DFT results

Calculations on Ti incorporated on the In sublattice adjacent to N incorporated on the O sublattice (Ti_In–N_O) in cubic indium sesquioxide (charge +3, spin 1/2, on the In site with 6 O at a mean 2.19 Å, about C1 symmetry, nucleus: In with 5 O at 2.10 to 2.16 Å, 3.53 Å from the atom with the most spin) with DD-PBE0 on HSE06 geometries yield a NQCC of ¹¹⁵In of 240 MHz and a ∫(ρ↑ − ρ↓) dV over the atom's Voronoi cell of 0.004 electrons.